Q: What does r2SCAN+rVV10 give for InYO2 (space group R-3m)?
A: The formation energy is -2.53 eV atom⁻¹.

Q: What does r2SCAN give for BeGe2B2O8 (space group I41/acd)?
A: The formation energy is -2.17 eV atom⁻¹.

Q: What does r2SCAN give for Tl2Si2O7 (space group C2/m)?
A: The formation energy is -1.99 eV atom⁻¹.

Q: What does r2SCAN0 give for Sc5Lu5CaSiO18 (space group Pmc2_1)?
A: The formation energy is -3.74 eV atom⁻¹.

Q: What does r2SCAN+rVV10 give for La3TlLi6Te8 (space group P-3m1)?
A: The formation energy is -1.34 eV atom⁻¹.

Task: estimate the r2SCAN+rVV10 result for K2Ti4O9 (space group C2/m).
Answer: formation energy -3.16 eV atom⁻¹

Task: estimate the HSE06 result for NaMg2Mo2O8(OH)·H2O (space group Cm).
Answer: formation energy -2.01 eV atom⁻¹

Task: estimate the r2SCAN result for Ca3AsTe (space group I4/mmm).
Answer: formation energy -1.41 eV atom⁻¹

Q: What does r2SCAN give for Ta2C3 (space group R-3m)?
A: The formation energy is -0.12 eV atom⁻¹.

Task: estimate the r2SCAN result for Rb7LiSi8 (space group Pa-3).
Answer: formation energy -0.16 eV atom⁻¹

Task: estimate the r2SCAN result for GaTl2Cl9 (space group C222_1).
Answer: formation energy -1.01 eV atom⁻¹

Q: What does HSE06 give for ordered BiHf2.5Ti8.5O24 (space group P1)?
A: The formation energy is -3.05 eV atom⁻¹.

Task: estimate the r2SCAN+rVV10 result for BaHgPF (space group P4/nmm).
Answer: formation energy -1.89 eV atom⁻¹

Q: What does PBEsol give for NiTe (space group P4/nmm)?
A: The formation energy is -0.18 eV atom⁻¹.
Measurements on NiTe (NiAs type, P63/mmc) find a formation enthalpy of -37.6 kJ/mol, or -0.195 eV/atom (298 K).

Q: What does r2SCAN give for Ti35N36 (space group P3m1)?
A: The formation energy is -1.89 eV atom⁻¹.

Task: estimate the r2SCAN result for ordered Mg0.5Cd0.5Co4B4 (space group Pmmn).
Answer: formation energy -0.23 eV atom⁻¹

Q: What does r2SCAN+D4 give for Pt3Cu2B (space group Cmcm)?
A: The formation energy is -0.21 eV atom⁻¹.

Q: What does r2SCAN give for ThZrBe2Si2 (space group P-3m1)?
A: The formation energy is -0.72 eV atom⁻¹.

Task: estimate the HSE06 result for Mn2CrB3O9 (space group C2/c).
Answer: formation energy -2.27 eV atom⁻¹

Q: What does r2SCAN give for Ga8Os4Y3 (space group Pm-3m)?
A: The formation energy is -0.28 eV atom⁻¹.

Q: What does r2SCAN give for Pb3Pd5 (space group C2/c)?
A: The formation energy is -0.29 eV atom⁻¹.

Q: What does r2SCAN give for ScNbFeAl3 (space group R-3m)?
A: The formation energy is -0.42 eV atom⁻¹.

Task: estimate the r2SCAN result for ZnCdCa3As2Se2 (space group R3m).
Answer: formation energy -1.44 eV atom⁻¹

Q: What does r2SCAN+rVV10 give for Zr5Te6 (space group P6_3/mmc)?
A: The formation energy is -1.04 eV atom⁻¹.